Simulation summary

transition-state theory on r²SCAN+rVV10 predicts that the reaction O-InMe2* + glycol → O-InMe(OCH2CH2OH)* + CH4 (co-reactant's ligand exchange; following O-H* + InMe3 → O-InMe2* + CH4; the grafted In is bonded to one O and one OH of the surface) on α-cristobalite SiO2(101) with a single-silanol density of 4.9 nm⁻² (slab area 1.63 nm² per cell) (remark: this method missed its lab check on barriers) has a log10 surface reaction rate constant (s⁻¹, from the adsorbed state, 100 °C) of -0.9, a log10 surface reaction rate constant (s⁻¹, from the adsorbed state, 200 °C) of 1.8, a log10 surface reaction rate constant (s⁻¹, from the adsorbed state, 300 °C) of 3.6 and a log10 surface reaction rate constant (s⁻¹, from the adsorbed state, 400 °C) of 4.9.

transition-state theory on RPBE//r²SCAN+rVV10 gives the reaction PH2C(CH3)3(g) → PHC(CH3)3* + H* (dissociative adsorption) at neighbouring atoms of two dimers in one row (bare Ge and bare Ge) on clean Ge(001)-2×1 (2.56 nm² cell) (remark: r2SCAN+rVV10 missed its lab check on barriers) a log10 k_ads→TS (k in s⁻¹) at 300 °C of 6.1, a log10 k_ads→TS (k in s⁻¹) at 400 °C of 7.1 and a log10 k_ads→TS (k in s⁻¹) at 500 °C of 7.8.